Simulation summary

## hexagonal ZrO (10-11) in P-62m, 7.8 Å film
DFT-HSE06 results
calculated E_gap: 0.00 eV

## Y3GaSi3 (010) in Imm2, 10.4 Å film
DFT-r2SCAN results
work function: 3.86 eV

## LiCe2O3H in Immm, (100) surface, 6.9 Å film
DFT-HSE06 results
remark: doubtful
EA: 1.68 eV

## hcp Ag (10-11) in P6_3/mmc, 8.8 Å film
DFT-HSE06 results
work function: 4.21 eV
measured: Ag (phase not stated): work function = 4.3 eV (in vacuum)

## La6As2SeS3 in C2/m, neutral vacancy on the S sublattice (site 1 of 2), 36-atom cell, from the pure elements
MACE-MPA-0 (machine-learned potential) results
formation enthalpy: 4.80 eV

## Sc4RhPdGa2 in R-3m, neutral vacancy on the Rh sublattice, 32-atom cell, from the pure elements
PET-MAD-S 1.6 (machine-learned potential) results
remark: doubtful: the cell's symmetry or starting geometry may have kept it from a lower structure
formation enthalpy: 2.18 eV

## Ca3Mg2Al in P2/m, neutral vacancy on the Mg sublattice (next to 8 Ca and 6 Mg), 48-atom cell, from the pure elements
rev-vdW-DF2 results
remark: doubtful: it includes the strain energy of another functional's geometry
formation enthalpy: 0.91 eV

## B11 TiAu (100) in P4/nmm, 6.6 Å film
MS-B86bl results
remark: doubtful: it includes the strain energy of another functional's geometry
surface formation energy: 1.97 J m⁻²